First-principles data

[MS-B86bl] TiW₂NbSe₈ (space group P6̄m2, #187), point defect Nb_W⁰, 36-atom cell: density of states within about 0.4 eV of the Fermi energy = 0.420 states/eV per atom
[r²SCAN+SOC] CaPd₄Bi₂ (space group P4₂/mnm, #136): density of states within about 0.4 eV of the Fermi energy = 0.500 states/eV per atom